First-principles data

rock-salt magnesium monoxide, Tm_Mg defect, in the growth environment that most promotes this defect; r²SCAN with HSE06 band edges (remark: further charges may be stable); charge-state +1 formation energy (E_F at the VB maximum): -3.22 eV; charge-state 0 formation energy (E_F at the VB maximum): 3.17 eV
ordered Cd0.5Zn0.5S (Pmc2_1), V_Cd defect, in the growth environment that most promotes this defect; r²SCAN with HSE06 band edges (remark: further charges may be stable); charge-state +4 formation energy (E_F at the VB maximum): 1.88 eV; charge-state +2 formation energy (E_F at the VB maximum): 1.18 eV; charge-state 0 formation energy (E_F at the VB maximum): 2.55 eV; charge-state -1 formation energy (E_F at the VB maximum): 3.20 eV; charge-state -2 formation energy (E_F at the VB maximum): 4.36 eV
BaPt2S3 (P4_12_12), La_Ba defect, in the growth environment that most promotes this defect; r²SCAN with HSE06 band edges; charge-state +1 formation energy (E_F at the VB maximum): 0.05 eV; charge-state 0 formation energy (E_F at the VB maximum): 2.07 eV
ZnBe3Te4 (P-43m), Cr_Zn defect, in the growth environment that most promotes this defect; r²SCAN with HSE06 band edges; charge-state +2 formation energy (E_F at the VB maximum): 1.28 eV; charge-state +1 formation energy (E_F at the VB maximum): 0.84 eV; charge-state 0 formation energy (E_F at the VB maximum): 1.17 eV; charge-state -1 formation energy (E_F at the VB maximum): 2.54 eV
BiCuS2 (Pnma), F_S defect, growth environment most conducive to this defect, lattice site 4c (0.38, 0.25, 0.68); r²SCAN+rVV10 with HSE06 band edges (remark: further charges may be stable); charge-state +1 formation energy (E_F at the VB maximum): 0.45 eV; charge-state 0 formation energy (E_F at the VB maximum): 1.73 eV
Zn2AlO2N (Cmc2_1), N_O defect, chemical potential limit: equilibrium with host decomposition phases; r²SCAN with HSE06 band edges; charge-state +1 formation energy (E_F at the VB maximum): 0.69 eV; charge-state 0 formation energy (E_F at the VB maximum): 1.39 eV; charge-state -1 formation energy (E_F at the VB maximum): 2.88 eV
RhSbSe (P213), F on Se's site, in the growth that favours it most; r²SCAN with HSE06 band edges (remark: further charges may be stable); charge-state +1 formation energy (E_F at the VB maximum): 0.67 eV; charge-state 0 formation energy (E_F at the VB maximum): 1.81 eV
K3Au3Sb2 (R-3m), Te_Sb defect, in the growth environment that most promotes this defect; r²SCAN+rVV10 with HSE06 band edges; charge-state +1 formation energy (E_F at the VB maximum): -0.24 eV; charge-state 0 formation energy (E_F at the VB maximum): 1.14 eV; charge-state -1 formation energy (E_F at the VB maximum): 2.64 eV